Simulation summary

harmonic transition-state theory on optB88-vdW//rev-vdW-DF2 gives transfer of CH<sub>2</sub>CHCHCH<sub>2</sub> from adsorbed Rh(CH<sub>2</sub>CHCHCH<sub>2</sub>) to the Rh(211) surface, leaving a Rh adatom (remark: the same calculation in rev-vdW-DF2 missed its lab check on barriers; the saddle is mainly another motion than the bond's breaking) a log10 of the forward rate constant in s⁻¹ (200 °C) of 8.6, a log10 of the forward rate constant in s⁻¹ (300 °C) of 9.3, a log10 of the forward rate constant in s⁻¹ (400 °C) of 9.8 and a log10 of the backward rate constant in s⁻¹ (300 °C, per site at unit coverages) of 8.8.